First-principles data

At the HSE06 level, C54 TiSi2 in Fddd ((001) plane strained biaxially by -3.6%, remaining dimensions unchanged) (remark: without LO-TO splitting) shows a top zone-centre optical mode of 473 cm⁻¹.
At the PBEsol level, Y2AsTe in R3m (on the lattice of Sc2AsTe) shows a density of states within about 0.2 eV of the Fermi energy of 0.466 states/eV per atom, a mean magnitude of the group velocity on the Fermi surface of 4.198 10⁵ m/s, a Drude plasma energy ħω_p averaged over directions of 3.359 eV, an unscreened plasma energy in the basal plane of 3.953 eV, an ω_p ∥ c of 1.609 eV and a direction-averaged ρλ of 20.48 10⁻¹⁶ Ω m².
At the r2SCAN level, CaSiF6 in Fm-3m shows an a-axis length of 7.867 Å, a ρ_calc of 2.485 g/cm³ and a ⟨d_NN⟩ of 1.759 Å. When CaSiF6 (phase not stated) is measured, the density is 2.662 g/cm³ (290.7 K).
According to vdW-DF-C09, Hf2PtSe3Te3 in Cm (remark: doubtful: it includes the strain energy of another functional's geometry) has a formation energy from the elements of -0.81 eV atom⁻¹.